Computed values

| formula | space group | system | functional | result |
|---|---|---|---|---|
| ordered Hf0.75Zr0.25PdGe | No. 8 | uniaxial strain ε = +0.5% along [100] | HSE06 | density of states within about 0.4 eV of the Fermi energy 0.204 states/eV per atom |
| C6H5IN2 | P-1 | - | HSE06+D3(BJ) | heat of formation 0.00 eV per atom |
| manganese disulfide | No. 166 | - | PBEsol+DMFT | largest long-lived d-shell local moment in the paramagnetic state 3.149 Bohr magnetons; highest instantaneous on-site magnetic moment of the d electrons 3.384 Bohr magnetons |
| InNbO4 | P2/c | +2% biaxial strain in the (001) plane | PBEsol | harmonic mean of the directional hole effective masses 1.987 m_e; strain energy per atom 7.437 meV atom⁻¹; average in-plane stress (σxx + σyy)/2 (tensile > 0) 5.083 GPa |
| intermetallic MnFeAu4Zn2 | No. 123 | - | PET-OMat-S (machine-learned potential) | lowest zone-center optical phonon frequency (negative if imaginary) 20.35 cm⁻¹ |
| Ca3GeO5 | No. 140 | - | r²SCAN | isotropic shear modulus μ (Hill approximation) 59.72 GPa; isotropic Young's modulus in the Voigt–Reuss–Hill (VRH) scheme 148.9 GPa; elastic stiffness coefficient c11 166.1 GPa; elastic stiffness coefficient c12 42.24 GPa; elastic stiffness coefficient c13 72.05 GPa |
| rhenium molybdenum phosphide (ReMoP2) | No. 194 | - | HSE06 | lowest zone-center optical phonon frequency (negative if imaginary) 84.25 cm⁻¹ |
| SnPb2TeO4Br2 | No. 38 | -1.2% (100) biaxial strain | r²SCAN | volume per atom 20.0 A^3/atom |